Q: What does r2SCAN+D4 give for AlIn₂P₃ (I4/mmm, #139)?
A: The calculated VBM–CBM gap is 0.00 eV.

Q: What does HSE06+D3(BJ) give for Sb₄S₃Se₂Te (P3m1, #156)?
A: The calculated VBM–CBM gap is 0.69 eV.

Q: What does GW (G₀W₀@PBE) give for HBr phase III (Cmc21) (+1.2% biaxial strain in the (001) plane)?
A: The calculated VBM–CBM gap is 7.22 eV.

Task: estimate the HSE06 result for Ru₂Cu₃Ti₅ (P3m1, #156).
Answer: calculated VBM–CBM gap 0.00 eV

Task: estimate the r2SCAN result for WIn₆O₁₂ (R3̄, #148).
Answer: calculated VBM–CBM gap 2.67 eV

Q: What does HSE06 give for InB₂P₂Sb (P3m1, #156) (lattice fixed to that of GaB₂P₂Sb)?
A: The calculated VBM–CBM gap is 0.00 eV.

Task: estimate the GW (G₀W₀@HSE06) result for BiRbCl₆ (R3̄m, #166).
Answer: calculated VBM–CBM gap 3.48 eV

Q: What does vdW-DF-C09 give for Cr2GaN (R3m) (spins alternating (11-20) planes)?
A: The calculated VBM–CBM gap is 0.00 eV.